First-principles data

1. Co3Fe [Pm-3m], (111) surface, 4.0 Å film: LDA (VWN) magnetic moment 1.9 μ_B/atom
2. C14 Mn$_{2}$Zr: GGA-PBEsol magnetic moment 0.3 μ_B/atom